Computed values

Task: estimate the HSE result for the (100) face of Mg4AgCu (I422) (d_slab = 16.2 Å).
Answer: DOS near E_F (about ±0.2 eV) 0.343 states/eV per atom

Q: What does GGA-PBEsol give for NiCuSb2 (P-3m1)?
A: The DOS near E_F (about ±0.2 eV) is 0.385 states/eV per atom and the ⟨v_F⟩ is 7.337 10⁵ m/s.

Q: What does r²SCAN give for the (10-10) surface of Ba2MgAu6Al (R-3m) (7.9 Å film)?
A: The DOS near E_F (about ±0.2 eV) is 0.344 states/eV per atom.

Q: What does HISS give for the (110) face of Ag5Cu (P4/mmm) (d_slab = 4.0 Å) (remark: doubtful)?
A: The DOS near E_F (about ±0.2 eV) is 0.263 states/eV per atom.

Task: estimate the LDA result for the (010) face of Ba2AgCu (P2_1/m) (d_slab = 6.9 Å).
Answer: DOS near E_F (about ±0.2 eV) 0.604 states/eV per atom

Task: estimate the r²SCAN result for the (100) surface of ScGa (Cmcm) (11.9 Å film).
Answer: DOS near E_F (about ±0.2 eV) 0.910 states/eV per atom

Task: estimate the HSE result for a slab model of the (001) surface of CrPd4 (t ≈ 8 Å, outermost Cr atoms replaced with Ta).
Answer: DOS near E_F (about ±0.2 eV) 0.382 states/eV per atom, electron spin polarization in an energy window around E_F -12.12 % and largest atomic spin magnetic moment 3.797 μB

Task: estimate the rev-vdW-DF2 result for the (110) face of PdAuIn2 (Fm-3m) (d_slab = 11.7 Å) (remark: doubtful).
Answer: DOS near E_F (about ±0.2 eV) 0.338 states/eV per atom

Q: What does HSE give for the (100) face of Pt2Sn (I4/mmm) (d_slab = 5.9 Å)?
A: The DOS near E_F (about ±0.2 eV) is 0.412 states/eV per atom.

Task: estimate the GGA-PBEsol result for the (010) face of CoCuInBi (Pmc2_1) (d_slab = 16.4 Å).
Answer: DOS near E_F (about ±0.2 eV) 0.803 states/eV per atom

Q: What does HSE give for Sr2AlO4 (I4/mmm)?
A: The DOS near E_F (about ±0.2 eV) is 0.811 states/eV per atom.

Q: What does AM05 give for the (001) face of Mo2VO6 (P4_2/mnm) (d_slab = 8.3 Å) (remark: doubtful: the cell's symmetry or starting geometry may have kept it from a lower structure)?
A: The DOS near E_F (about ±0.2 eV) is 0.507 states/eV per atom, the electron spin polarization in an energy window around E_F is 38.32 % and the largest atomic spin magnetic moment is 1.275 μB.